According to GGA-PBEsol, a Mn2AlSi(100) slab in I4/mmm, No. 139 (film thickness 5.6 Å) has a net magnetization of 1.3 μB per atom.
At the r2SCAN meta-GGA level, Ta2RuRhCo2Al2 in P-4m2, No. 115 shows a net magnetization of 0.4 μB per atom.
According to r2SCAN+rVV10, a Co4Ni5(001) slab in I4/mmm, No. 139 (film thickness 5.2 Å) has a net magnetization of 1.3 μB per atom.
At the HSE12 level, MnNi3Zn2 in P-3m1 shows a net magnetization of 1.0 μB per atom.
At the r2SCAN meta-GGA level, Ca2CuF8 in C2/m, No. 12 shows a net magnetization of 0.1 μB per atom.
At the DFT-LDA level, a Fe2NiB(100) slab in Pnma, No. 62 (film thickness 7.9 Å) shows a net magnetization of 1.1 μB per atom.
According to MS-B86bl, a Co2Al3(10-11) slab in R-3m, No. 166 (film thickness 9.4 Å) has a net magnetization of 0.4 μB per atom.
According to HISS, Nb4MnFe3 in Im-3m, No. 229 has a net magnetization of 0.5 μB per atom.
According to DFT-LDA, BiMnSe3 in P21/m has a net magnetization of 0.6 μB per atom.
According to HSE06 hybrid DFT, RuCo4Ni in Amm2, No. 38 has a net magnetization of 1.6 μB per atom.
At the r2SCAN meta-GGA level, Co3Ni5 in Cmmm, No. 65 shows a net magnetization of 1.2 μB per atom.
According to v2-sregTM, VSn2TaTe8 in P2/m has a net magnetization of 0.1 μB per atom.
According to HSE06 hybrid DFT, a Mn6Co5Pt(001) slab in Immm, No. 71 (film thickness 18.2 Å) has a net magnetization of 2.6 μB per atom.
At the r2SCAN+D3(BJ) level, a freestanding sheet of VPtSe4 in C2/m, No. 12 (thickness 1 layer) shows a net magnetization of 0.2 μB per atom.
According to GGA-PBEsol, Ti4Co3Pd in R-3m, No. 166 has a net magnetization of 0.2 μB per atom.
According to WC, BaSrZrMnO6 in F-43m, No. 216 (remark: not the ground state) has a net magnetization of 0.3 μB per atom.
At the r2SCAN meta-GGA level, Ti4Fe4CoIr3In4 in P-43m, No. 215 (remark: doubtful) shows a net magnetization of 0.5 μB per atom.
According to r2SCAN meta-GGA, a TiTaFeCo(110) slab in F-43m, No. 216 (film thickness 4.2 Å) (remark: doubtful) has a net magnetization of 0.1 μB per atom.
At the HSE06 hybrid DFT level, a Ni2AuIn(100) slab in I-4m2, No. 119 (film thickness 3.8 Å) shows a net magnetization of 0.4 μB per atom.
At the r2SCAN meta-GGA level, the (101) surface of FeIn2S4 in I-42m (9.9 Å film) shows a net magnetization of 0.6 μB per atom.
According to GGA-PBEsol, a MnCuGa(11-20) slab in P63/mmc, No. 194 (film thickness 8.2 Å) has a net magnetization of 1.0 μB per atom.
At the GGA-PBEsol level, a RhCo(100) slab in I41/amd, No. 141 (film thickness 7.2 Å) (remark: doubtful) shows a net magnetization of 1.1 μB per atom.
According to r2SCAN meta-GGA, a MnFe3CoNi(110) slab in P4mm, No. 99 (film thickness 3.5 Å) has a net magnetization of 2.6 μB per atom.
According to HSE06 hybrid DFT, ZnVO3 in P-1, No. 2 has a net magnetization of 0.2 μB per atom.
According to GGA-PBEsol, Ag2Cr2SiS6 in C2/m, No. 12 (remark: not the ground state) has a net magnetization of 0.5 μB per atom.
At the DFT-LDA level, a freestanding sheet of Mn3PtS8 in R-3m, No. 166 (thickness 1 layer) shows a net magnetization of 0.8 μB per atom.
At the GGA-PBEsol level, Ag4MnCoAl2S8 in C2, No. 5 shows a net magnetization of 0.4 μB per atom.
At the HSE06 hybrid DFT level, KNaLiNiO2 in I-4m2, No. 119 shows a net magnetization of 0.2 μB per atom.
At the GGA-PBEsol level, a (001) film of PdNi (about 9 Å thick ({311} on the underlying cubic axes), with Co for the outermost Pd) shows a net magnetization of 0.9 μB per atom.
According to r2SCAN meta-GGA, a TiRuFeAl(110) slab in F-43m, No. 216 (film thickness 6.3 Å) (remark: doubtful) has a net magnetization of 0.4 μB per atom.
At the GGA-PBEsol level, a film with its surfaces parallel to the (110) planes of Fe2PtAu (t ≈ 8 Å, outermost Au atoms replaced with Li) shows a net magnetization of 1.6 μB per atom.
According to r2SCAN meta-GGA, a VCoSi(11-20) slab in R-3m, No. 166 (film thickness 5.6 Å) has a net magnetization of 0.5 μB per atom.